DFT results

| Compound | Symmetry | System | Method | Remark | Result |
|---|---|---|---|---|---|
| wurtzite ZnO | P63mc | self-trapped hole | r2SCAN | no self-trapped carrier was found | trapping energy 0.00 eV |
| tungsten oxytetrafluoride (WOF4) | No. 79 | small electron polaron | r2SCAN+rVV10 | - | trapping energy 0.72 eV; level position below the CBM 1.54 eV; lattice deformation energy 0.82 eV; hopping energy barrier E_hop 0.27 eV |
| half-Heusler ZrRhSb | - | self-trapped hole (STH) | r2SCAN | no self-trapped carrier was found | trapping energy 0.00 eV |
| Hf3 O12 Sn1 Sr4 | No. 2 | small electron polaron | r2SCAN | - | trapping energy 0.69 eV; level position below the CBM 2.14 eV; lattice deformation energy 1.45 eV; hopping energy barrier E_hop 0.54 eV |
| B1 barium telluride | - | small electron polaron | r2SCAN+rVV10 | no self-trapped carrier was found | trapping energy 0.00 eV |
| B2 Ba2 Mg1 O6 | No. 166 | small electron polaron | r2SCAN | - | trapping energy 0.84 eV; level position below the CBM 2.91 eV; lattice deformation energy 2.07 eV; hopping energy barrier E_hop 0.70 eV |
| As1 In1 Se3 | No. 12 | self-trapped hole (STH) | r2SCAN+rVV10 | no self-trapped carrier was found | trapping energy 0.00 eV |
| Cu2 In1 O4 Sc1 | No. 164 | small electron polaron | r2SCAN | no self-trapped carrier was found | trapping energy 0.00 eV |
| Ag2BiSbSe4 | Imma | self-trapped electron | r2SCAN | no self-trapped carrier was found | trapping energy 0.00 eV |
| ordered Cd0.5Zn0.5S | No. 33 | self-trapped hole (STH) | r2SCAN | no self-trapped carrier was found | trapping energy 0.00 eV |
| Ga4 O15 Sr6 Y2 | No. 5 | self-trapped hole (STH) | r2SCAN | - | trapping energy 1.14 eV; level position above the VBM 2.52 eV; lattice deformation energy 1.38 eV |
| CdSnSbP | Cc | self-trapped electron | r2SCAN+rVV10 | no self-trapped carrier was found | trapping energy 0.00 eV |
| Ba2AgSb | Fm-3m | self-trapped electron | r2SCAN+rVV10 | no self-trapped carrier was found | trapping energy 0.00 eV |
| spinel silicon nitride | - | small electron polaron | r2SCAN | no self-trapped carrier was found | trapping energy 0.00 eV |
| GeSi7 | P-43m | self-trapped hole | r2SCAN | no self-trapped carrier was found | trapping energy 0.00 eV |
| Ag10 S11 Si3 | No. 2 | self-trapped hole (STH) | r2SCAN | no self-trapped carrier was found | trapping energy 0.00 eV |